Q: What does HSE06 give for a Si dangling bond with three Si back-bonds in the near-interface region of Si(001) covered by HfSiO4 (top interface HfSiO4/Si(001), no. 1, 0.7 Å on the Si side) (remark: one site in one model; this method missed its lab check)?
A: The isotropic Si-29 hyperfine coupling of the atom with the most spin (charge state 0) is -287.6 MHz.

Q: What does B2GP-PLYP-D3(BJ)//ωB97X-D3(BJ) give for the gas-phase dissociative electron attachment e⁻ + Ta(NtBu)(OH)2 → Ta(NtBu)(OH)⁻ + OH (remark: not checked against measurements)?
A: The thermochemical threshold energy at 0 K is 4.63 eV.

Q: What does r2SCAN give for an O atom (bonded to 1 In, 1 Ga and 1 Zn; 3.24 Å from the defect) at interstitial H (charge +1; as a hydroxyl; nearest metals Ga at 2.4 Å, Ga at 2.5 Å, Zn at 2.9 Å, Zn at 3.1 Å and Ga at 3.2 Å) in low-density amorphous InGaZnO4 (5.24 g/cm³) (remark: not checked against measurements; a learned potential made the glass; without the cell's charged background, about 0.2 eV higher per unit of positive charge; with the core hole its sign may differ)?
A: The initial-state O 1s binding-energy shift (relative to its element's mean in the defect-free film) is -0.15 eV and the initial-state O 1s binding-energy shift (relative to the same atom without the defect) is 0.04 eV.

Q: What does rev-vdW-DF2 on r2SCAN+rVV10 geometries give for one HF molecule in densified glassy SiO2 (remark: not checked against measurements; the glass is a bond-switching model)?
A: The solution energy at the lowest site (from the free gas, negative if bound, median over 5 cells) is -0.35 eV.

Q: What does r2SCAN give for calcium fluoride (CaF2) (No. 225) (fluorite structure, (111)[11-2] shear, other stress components relaxed)?
A: The strain normal to the plane (at 1.4% shear strain) is 0.0 %, the strain normal to the plane (at 3.5% shear strain) is 0.0 %, the strain normal to the plane (at 7% shear strain) is 0.1 %, the strain normal to the plane (at 10.5% shear strain) is 0.3 % and the strain normal to the plane (at 14% shear strain) is 0.5 %.

Q: What does r2SCAN give for an O atom (bonded to 4 Zn; 2.76 Å from the defect) at an O vacancy holding two H (charge 0; as two H on metals; the missing O was bonded to 1 In and 3 Zn; nearest metals Zn at 1.9 Å, Zn at 2.1 Å, Zn at 2.2 Å, In at 2.3 Å and Zn at 3.0 Å) in amorphous In-Zn-O with In:Zn = 1:3 (remark: such values missed their lab check; a learned potential made the glass)?
A: The quadrupole coupling C_Q of ¹⁷O is -1.79 MHz and the field-gradient asymmetry η is 0.45.

Q: What does optB88-vdW//rev-vdW-DF2 give for Ru(10-11) with adsorbed CH3C(O)2CHC(CH2)O (remark: the same calculation in rev-vdW-DF2 missed its lab check)?
A: The formation energy (against CH4(g), H2O(g) and H2(g)) is 3.30 eV.

Q: What does LAK on r2SCAN geometries give for an O atom (bonded to 1 In, 1 Ga and 1 Zn; 2.89 Å from the defect) at an O vacancy holding one H (charge -1; as H on metal; the missing O was bonded to 4 In; nearest metals In at 1.9 Å, In at 2.4 Å, In at 2.7 Å, In at 2.9 Å and In at 3.5 Å) in non-crystalline In–Ga–Zn oxide with [In]:[Ga]:[Zn] = 2:1:1 (remark: such values missed their lab check; a learned potential made the glass; it may ionize in a larger cell; metals trap two of the electrons, and in HSE06 such forms are almost never as stable as charge +1)?
A: The quadrupole coupling C_Q of ¹⁷O is 2.25 MHz.

Task: estimate the r2SCAN-D4//PBE0-D3(BJ) result for the gas-phase reaction AlH2(OtBu) → AlH2 + OtBu (remark: not checked against measurements).
Answer: bond dissociation enthalpy at 298 K 461.0 kJ/mol

Q: What does HISS give for interstitial Co in monoclinic HfO2 (P21/c) (net spin 2 μB at charge +1 and 1 μB at charge 0, in a metastable form at charge 0) (remark: such values missed their lab check)?
A: The vertical photoionization energy (electron release from charge 0) is 2.07 eV.

Task: estimate the scalar-relativistic CCSD(T) result for the Cr + Rb system (two neutral atoms in free space) (CM-frame energies, classical scattering off the repulsive wall of the lowest electronic state found) (remark: not checked against measurements; less sure, as one determinant describes the pair poorly).
Answer: momentum-transfer cross section (at 100 eV) 4.05 Å², momentum-transfer cross section (at 300 eV) 2.46 Å², momentum-transfer cross section (at 1000 eV) 1.30 Å² and momentum-transfer cross section (at 3000 eV) 0.639 Å²

Q: What does HSE06 give for polar orthorhombic (Pca21) ZrO2 with Sn on 6.25% of the cation sites and uncompensated vacancies on 1.56% of the O sites (stress-free, one quasi-random Zr30Sn2O63 cell) (remark: not checked against measurements)?
A: The lattice constant a is 5.287 Å, the lattice constant b is 5.049 Å and the lattice constant c is 5.094 Å.

Q: What does optB88-vdW//r2SCAN+rVV10 give for the reaction [C6H6N]* + Ru(tmm)(CO)3 → [C6H6N]Ru(tmm)(CO)2* + CO (Ru(tmm)(CO)3 = tricarbonyl(trimethylenemethane)ruthenium) at a full inhibitor layer of aniline (bound by aniline → C6H6N* + H*; 4.5 per nm²), less one molecule per cell, on bare C54-TiSi2(001) (1.57 nm² cell) (remark: not checked against measurements; from a constrained structure, not a true saddle; the slab has a lower form)?
A: The transition-state energy (relative to the separated reactants) is 2.35 eV and the activation barrier (from the adsorbed state) is 3.18 eV.

Q: What does PBE0-D3(BJ)//ωB97X-D3(BJ) give for the gas-phase dissociative ionization e⁻ + ZnEt2(OMe2) → ZnEt(OMe2) + C2H5⁺ + 2 e⁻ (remark: not checked against measurements)?
A: The thermochemical threshold energy at 0 K is 10.92 eV.

Task: estimate the ωB97M-V//ωB97X-D3(BJ) result for the gas-phase ion-pair formation e⁻ + AlH2(NEtMe2) → AlH2⁻ + NEtMe2⁺ + e⁻ (remark: not checked against measurements).
Answer: thermochemical threshold energy at 0 K 7.61 eV

Q: What does PBE0-D3(BJ)//ωB97X-D3(BJ) give for the gas-phase dissociation SiH3(OEt) → SiH3 + OEt (remark: not checked against measurements; a structure keeps a stray imaginary mode)?
A: The bond dissociation energy at 0 K is 4.39 eV.

Q: What does binary-encounter-Bethe (BEB) theory on Hartree-Fock orbitals with an ωB97M-V threshold give for gaseous AlMe2(GeH3) (name: (germyl)dimethylaluminium) (remark: not checked against measurements)?
A: The electron-impact ionization rate coefficient (Maxwellian electrons, kT = 2 eV) is 4.7e-16 m³/s, the electron-impact ionization rate coefficient (Maxwellian electrons, kT = 3 eV) is 3.6e-15 m³/s, the electron-impact ionization rate coefficient (Maxwellian electrons, kT = 5 eV) is 2.2e-14 m³/s and the electron-impact ionization rate coefficient (Maxwellian electrons, kT = 10 eV) is 1.1e-13 m³/s.

Task: estimate the r2SCAN+rVV10 result for tris(acetylacetonato)ruthenium adsorbed on AlN(0001) with 3/4 ML NH2 and 1/4 ML NH3 on the top-layer Al atoms (1.00 nm² supercell) (remark: not checked against measurements; crowded by its periodic images; the polar slab has an unscreened field).
Answer: molecular adsorption energy (negative if bound) -0.89 eV

Q: What does PBE0-D3(BJ)/SMD//B3LYP-D4 give for the wet-etch step in which HF in water breaks the Si-Ge bond of the SiGe cluster model SiHF2-GeH3 (with 3 extra explicit water molecules and 1 M etchant, via an associative route) (remark: this method missed its lab check; in ωB97M-V/SMD it lies below a neighboring minimum, so is no barrier from that side)?
A: The Gibbs energy of the first transition state relative to the separated reactants (Si-F forms and H transfer, 25 °C) is 28.0 kJ/mol.

Task: estimate the CCSD(T) with measured sublimation enthalpies result for the reaction MoHCp(CO)3(g) + 5/2 HCHO(g) → Mo(s) + 5/2 C2H2(g) + 11/2 CO(g) + 3 H2(g).
Answer: reaction enthalpy at 298 K 5.85 eV

Q: What does ωB97M-V//ωB97X-D3(BJ) give for the gas-phase dissociative electron attachment e⁻ + Al(MeCp)Me2 → Al(MeCp)Me⁻ (rearranged) + CH3 (remark: not checked against measurements)?
A: The thermochemical threshold energy at 0 K is 2.31 eV.

Task: estimate the RPBE result for a single adsorbed W atom on W(110) surface-alloyed with Ru to 25% of the top layer (remark: not checked against measurements; the added element's arrangement is assumed).
Answer: hopping diffusion barrier in the easiest direction 1.187 eV

Task: estimate the ωB97X-D3(BJ) result for gaseous ZrCl(OH)3⁻ (doublet, anion of: chlorotrihydroxozirconium) (remark: the ion is at best metastable).
Answer: largest O-Zr-O angle 140 degrees

Q: What does scalar-relativistic ωB97M-V give for the Cu + Se system (two neutral atoms in free space) (CM-frame energies, classical scattering off the repulsive wall of the lowest electronic state found) (remark: not checked against measurements)?
A: The momentum-transfer cross section (at 100 eV) is 3.61 Å², the momentum-transfer cross section (at 300 eV) is 2.32 Å², the momentum-transfer cross section (at 1000 eV) is 1.30 Å² and the momentum-transfer cross section (at 3000 eV) is 0.662 Å².

Q: What does RPBE//rev-vdW-DF2 give for Cu(111) with adsorbed CH3CH(CH3)N (remark: the same calculation in rev-vdW-DF2 missed its lab check)?
A: The formation energy (against CH4(g), NH3(g) and H2(g)) is 3.78 eV.

Q: What does r2SCAN+rVV10 on rescaled rev-vdW-DF2 geometries give for the Rh(111) slab with a single Mo-for-Rh substitution at 4.3 Å depth (remark: the same calculation in rev-vdW-DF2 missed its lab check on pure metals; the slab may have a lower magnetic state)?
A: The substitution energy (Mo taken from solid Mo, Rh returned to solid Rh) is -1.03 eV.

Q: What does HSE06 ΔSCF on r2SCAN+rVV10 geometries give for a Y atom (bonded to 15 C) of gaseous tris(methylcyclopentadienyl)yttrium (Y(MeCp)3) (isolated molecule) (remark: its lab check passed, but lacked some of these elements; its calibration, in a metal, may not carry over; less sure for a transition metal in a compound)?
A: The core-level Y 3d5/2 binding energy (from the vacuum level, calibrated to one measured line) is 162.37 eV.

Q: What does r2SCAN-D4//PBE0-D3(BJ) give for the gas-phase reaction ZrCp(NMe2)3 → Zr(NMe2)3 + Cp (remark: not checked against measurements)?
A: The bond dissociation enthalpy at 298 K is 379.6 kJ/mol.

Task: estimate the PBEsol + Boltzmann transport with a constant mean free path result for Heusler ScNi2Sn (Fm-3m) (r2SCAN structure) (remark: not checked against measurements).
Answer: transverse orbital magnetoresistance Δρ/ρ (averaged over three axes, with field times mean free path at 100 T nm) 1.5 %, transverse orbital magnetoresistance Δρ/ρ (averaged over three axes, with field times mean free path at 1000 T nm) 37 %, longitudinal orbital magnetoresistance Δρ/ρ (averaged over three axes, with field times mean free path at 100 T nm) 0.81 % and longitudinal orbital magnetoresistance Δρ/ρ (averaged over three axes, with field times mean free path at 1000 T nm) 16 %

Task: estimate the r2SCAN result for O_i point defect near the interface of a-Al2O3 on a-InGaZnO4 (3.9 Å into the amorphous InGaZnO4 from interface 1, bonded to 1 Ga + 2 O at charge +2, bonded to 1 Ga + 2 In at charge -2) (remark: one site in one model; shallow levels aren't counted; its depth differs with its charge).
Answer: stable charge with the Fermi level at the VBM of amorphous InGaZnO4 1 e and stable charge with the Fermi level at the CBM of amorphous InGaZnO4 -2 e

Q: What does r2SCAN-D4//ωB97X-D3(BJ) give for the gas-phase dissociative ionization e⁻ + Se(NEtMe)(OH) → Se(OH)⁺ + NEtMe + 2 e⁻ (remark: not checked against measurements)?
A: The thermochemical threshold energy at 0 K is 11.13 eV.

Q: What does r2SCAN+rVV10 give for P21/c Hf0.5Zr0.5O2 with 3.12% of the cations replaced by Sr, charge-balanced by O vacancies at 1.56% site concentration (fully relaxed, single Zr16Hf15SrO63 SQS) (remark: not checked against measurements)?
A: The mean optical permittivity is 4.69.